DFT results

aluminum nitride (AlN) (P6_3mc), cleavage along a (10-10) plane doped with Fe at Al sites, WZ phase, Fe coverage of the plane 1.62 nm⁻² = 1 per 4 primitive surface cells, cell charge q = 0, interlayer distance at the cut 1.79 Å, both surfaces Al–N terminated / r2SCAN+rVV10 on r2SCAN geometries (remark: not checked against measurements) / W_sep(with Fe) − W_sep(pure) per Fe atom for rigid cleavage: -0.86 eV / maximum traction under rigid separation (estimated at the r2SCAN peak-traction opening): 44.0 GPa / relative change in maximum cleavage stress with respect to the pristine crystal, estimated at the separation where the r²SCAN traction peaks: -3.1 %